First-principles data

## the reaction CH3* → CH2* + H* on Si-terminated IrSi(011) (axes b < a < c)
r2SCAN+rVV10//rev-vdW-DF2 results
remark: the same calculation in rev-vdW-DF2 missed its lab check
Ea from the adsorbed reactant: 1.09 eV

## (2×1) phase of H-covered Si(001), reaction SiCl4(g) + H* → SiCl3* + HCl(g) (exchange with a surface group; the two bonds swap partners) at a surface Ge atom next to Si, 2.36 nm² surface cell
ωB97M-V//r2SCAN+rVV10 results
remark: not checked against measurements
adsorption energy before reaction, E(adsorbed) − E(separated): -0.37 eV
reaction energy ΔE, separated reactants → separated products: 0.23 eV

## Ru in place of one Ti atom 4.5 Å below the Ti(0001) surface
BEEF-vdW on rescaled rev-vdW-DF2 geometries results
remark: the same calculation in rev-vdW-DF2 missed its lab check on pure metals; magnetic, but relaxed without spin
E_sub (Ru replacing Ti, solid Ru and Ti as references): -0.50 eV

## gallium(III) arsenide, Ge_Ga center
DD-RSH-CAM results
d_min(Ge–As), q = +1: 2.45 Å
germanium displacement from the lattice site in the +1 charge state: 0.01 Å